Within HSE06, Fe at the W position (Fe_W) in Zr2W2C3 in R-3m (substituted fraction x = 1/8) is found to have a density of states within about 0.4 eV of the Fermi energy of 0.212 states/eV per atom, a spin polarization near the Fermi level of -3.50 %, a net μ_spin per cell of 2.988 Bohr magnetons and a max. atomic spin moment m_s of 3.179 Bohr magnetons. Within PBEsol, InAl4As4Sb in R3m is found to have a B_0 of 64 GPa. The (001) surface of Ir2Ni in Pnma (t_film = 15.8 Å) was studied in HISS (remark: doubtful: it includes the strain energy of another functional's geometry), where its surface formation energy equals 2.74 J/m2. Within TM, Cs2NbBr2I4 in C2/m is found to have a density of states within about 0.2 eV of the Fermi energy of 1.133 states/eV per atom.